Sr2As2O2S3 (C2/m)
functional: PBEsol
remark: doubtful
average electron effective mass: 0.38 m₀

magnesium thioindate (R-3m)
functional: vdW-DF3-opt2
average electron effective mass: 0.16 m₀

Ba4Zn2PNAs2 (Pm), under biaxial strain of -1.5% in the (001) plane
functional: BLYP+D3(BJ)
remark: doubtful
average electron effective mass: 0.73 m₀

GaAl5P5As (P3m1), under biaxial strain of -2.4% in the (0001) plane
functional: PBEsol
average electron effective mass: 0.32 m₀

K3NaNb4O12 (Im-3m), under biaxial strain of -3.6% in the (111) plane, other dimensions fixed
functional: r2SCAN
remark: doubtful: the result may have an error that comes from the set-up or the analysis
average electron effective mass: 0.40 m₀

double perovskite tricalcium tungstate
functional: r2SCAN
average electron effective mass: 1.17 m₀

Pb3Ge5Se2Te6 (Cm)
functional: LAK
average electron effective mass: 0.42 m₀

α-ruthenocene (C10H10Ru), [100]–[001] shear strain: +1.5%
functional: rVV10
average electron effective mass: 1.30 m₀